With ωB97M-V//PBE0-D3(BJ), we obtain for the gas-phase reaction AlMe2(CH2Ph) → AlMe2 + CH2Ph (remark: not checked against measurements) a bond strength as the dissociation enthalpy at T = 298 K of 305.5 kJ mol⁻¹, a ΔrG (298 K, 1 bar) of 255 kJ mol⁻¹, a ΔrG (500 K, 1 bar) of 217 kJ mol⁻¹ and a ΔrG (700 K, 1 bar) of 180 kJ mol⁻¹.
Calculations on self-trapped holes (a peroxide at charge +2) in amorphous Ga-Zn oxide (Ga:Zn = 2:1) (on atoms within a few Å of an O site at the top of the valence band, originally bonded to Zn at 1.81 Å, Zn at 1.84 Å, Zn at 1.91 Å, Fermi level at the conduction band minimum, against the perfect film) with HISS (remark: a learned potential made the glass; not checked against measurements, and a related check on crystals missed; one site in one model) yield a formation energy of the defect in the +2 charge state of 5.33 eV.
Calculations on benzotriazole adsorbed on bare NiSi(010), in the setting Pnma, whose b is the shortest axis (intact molecule, surface coverage 0.89 nm^-2) with r²SCAN+rVV10 (remark: the thin slab distorts; the surface is metastable, as it has a lower form) yield a surface deformation energy of 0.38 eV, an energy cost of distorting the adsorbate from its free geometry to its adsorbed geometry of 1.36 eV, an interaction term of the adsorption energy, with adsorbate and surface in their deformed geometries of -3.81 eV and an Ec^nl contribution to E_ads of -0.57 eV.
With r²SCAN+rVV10//rev-vdW-DF2, we obtain for the reaction Ta(NH3)* → Ta* + NH3* on N-terminated ε-TaN(10-11) (remark: the same calculation in rev-vdW-DF2 missed its lab check) a transition-state energy relative to the adsorbed reactant of 1.20 eV.
With ωB97M-V//ωB97X-D3(BJ), we obtain for the gas-phase dissociation Zr(NMe2)2⁻ → Zr(NMe2) + NMe2⁻ (remark: not checked against measurements; a ground state's spin is unsure) a 0 K dissociation energy of 3.64 eV.
With RPBE//rev-vdW-DF2, we obtain for the reaction BBB* → B2* + B* on Si-terminated CoSi2(111) (remark: not checked against measurements; a pose that displaces a surface atom is lower) a reaction energy for separately adsorbed reactants and products of -0.37 eV.
With r²SCAN, we obtain for a substitutional Nb impurity at the C site (Nb_C) in zinc-blende SiC (relaxed off-site Nb configuration, +1 charge state) an off-center displacement of Nb of 0.96 angstrom.
With transition-state theory on r²SCAN+rVV10, we obtain for the reaction Si-H* + RuO4 → Si-(RuO4·H)* on β-Si3N4(0001) with 6.0 Si-H/nm² and 6.0 NH/nm² (A = 1.50 nm², P = 10 Pa) (remark: this method missed its lab check on sticking probabilities) a log10 of the reverse rate constant in s⁻¹ at 250 °C of -16.4 and a log10 of the reaction probability per surface collision at 250 °C of -1.7.
Calculations on C2H2 on Si/Ti-terminated Ti5Si3(0001) with optB88-vdW//rev-vdW-DF2 (remark: the same calculation in rev-vdW-DF2 missed its lab check on binding energies; the program warned about an electronic state) yield a harmonic-oscillator adsorption free energy at 10 Pa, 200 °C of -2.96 eV, a harmonic-oscillator adsorption free energy at 10 Pa, 300 °C of -2.70 eV and a harmonic-oscillator adsorption free energy at 10 Pa, 400 °C of -2.44 eV.
With ωB97M-V/SMD//B3LYP-D4, we obtain for the aqueous oxidation of the Si-Ge bond of Si(GeH3)(OH)2-GeH3 (a cluster model of SiGe) by H2SO5 (3 further explicit waters, etchant at 1 mol/L, its parts already together, one-step oxidation) (remark: this method missed its lab check; a structure keeps a stray imaginary mode; ωB97M-V's barriers for Ge and SiGe are far above those from measured etch rates) a Gibbs free energy of activation ΔG‡ at 25 °C for the greatest climb from the reactants or any previously reached minimum of 97.6 kJ mol⁻¹ and a log10 of the pseudo-first-order Eyring rate constant per bond in s⁻¹ at 25 °C and 1 mol/L preassociated etchant of -4.3.
With transition-state theory on ωB97M-V//PBE0-D3(BJ), we obtain for the gas-phase reaction Nb(NtBu)(OtBu)3 → Nb(NtBu)(OH)(OtBu)2 + Me2C=CH2 (remark: not checked against measurements) a log10 of the high-pressure-limit rate constant in s⁻¹ at 200 °C of -12.9, a log10 of the high-pressure-limit rate constant in s⁻¹ at 300 °C of -8.2 and a log10 of the high-pressure-limit rate constant in s⁻¹ at 400 °C of -4.8.
Calculations on [Ag(C2H8N2)(H2O)2]+ in water (roughly tetrahedral, singlet, ligand bound by 2 amine N; ligand, in any protonation state: ethylenediamine) with ωB97M-V/SMD//B3LYP-D4 with no outer waters yield a highest occupied MO energy of -8.840 eV, an orbital energy of the possibly diffuse LUMO of 0.465 eV, a gas-to-solution transfer energy (continuum solvent model) of -244.3 kJ mol⁻¹ and a dipole moment about the center of mass of 2.27 D.